r2SCAN0 run on BiMg15O32ScSi7 [Cm] finished: density = 4.04 g/cc, formation energy ΔEcp relative to the most competing phases = 89 meV per atom
r²SCAN run on C8Cl6Hf6KN7Sc12 [P31m] finished: density = 5.65 g/cc, formation energy ΔEcp relative to the most competing phases = 27 meV per atom, E_coh per atom = 6.46 eV atom⁻¹, D(EF) = 0.08 per eV per atom
r²SCAN run on BaCuLaS3 [Pnma] finished: density = 5.07 g/cc, formation energy ΔEcp relative to the most competing phases = -52 meV per atom, E_coh per atom = 5.12 eV atom⁻¹
r2SCAN+rVV10 run on BeGeLi2Se4 [I-4] finished: density = 4.00 g/cc, formation energy ΔEcp relative to the most competing phases = -16 meV per atom, E_coh per atom = 3.67 eV atom⁻¹
GGA-PBEsol run on o-B3Ni4 finished: density = 7.77 g/cc, formation energy ΔEcp relative to the most competing phases = -20 meV per atom, D(EF) = 0.41 per eV per atom; vs lab value: density = 7.55 g/cm³ (o-B3Ni4, orthorhombic)
r²SCAN run on CsLa2O12Th2Ti2Tl [Pmma] finished: density = 7.10 g/cc, formation energy ΔEcp relative to the most competing phases = 47 meV per atom, E_coh per atom = 6.69 eV atom⁻¹
r²SCAN run on Fe3NiP3 [Pnma] finished: density = 6.45 g/cc, formation energy ΔEcp relative to the most competing phases = 74 meV per atom, E_coh per atom = 4.48 eV atom⁻¹, D(EF) = 0.31 per eV per atom
r²SCAN run on AcGe2 [P4_332] finished: density = 7.68 g/cc, formation energy ΔEcp relative to the most competing phases = 237 meV per atom, E_coh per atom = 4.23 eV atom⁻¹, D(EF) = 0.75 per eV per atom
r2SCAN+rVV10 run on KLi4NaSb2 [R-3m] finished: density = 3.08 g/cc, formation energy ΔEcp relative to the most competing phases = 29 meV per atom, E_coh per atom = 2.43 eV atom⁻¹
r²SCAN run on Gd2O6S [C2/c] finished: density = 6.69 g/cc, formation energy ΔEcp relative to the most competing phases = -84 meV per atom, E_coh per atom = 6.00 eV atom⁻¹
r2SCAN+rVV10 run on LiS3SbSr4 [P6_3/mmc] finished: density = 3.87 g/cc, formation energy ΔEcp relative to the most competing phases = 52 meV per atom, E_coh per atom = 4.37 eV atom⁻¹
r2SCAN+U run on F16La16Ni7O24V [P-1] finished: density = 6.48 g/cc, formation energy ΔEcp relative to the most competing phases = 125 meV per atom
r²SCAN run on CaO3Os [Pnma], without spin polarization finished: density = 8.12 g/cc, E_coh per atom = 5.68 eV atom⁻¹, D(EF) = 0.785 per eV per atom
r2SCAN+rVV10 run on F16Ge3MoO2Te3 [P1] finished: density = 4.44 g/cc, formation energy ΔEcp relative to the most competing phases = 3 meV per atom, E_coh per atom = 4.09 eV atom⁻¹
r2SCAN+rVV10 run on dithallium sulfide [P6_3/mmc] finished: density = 8.12 g/cc, formation energy ΔEcp relative to the most competing phases = 17 meV per atom, E_coh per atom = 3.00 eV atom⁻¹; vs lab value: Tl2S (R-3): density = 8.39 g/cm³ (298 K), cohesive energy = 2.52 eV per atom (heats of formation)
r²SCAN run on AgIrS2 [R3m] finished: density = 8.17 g/cc, E_coh per atom = 4.29 eV atom⁻¹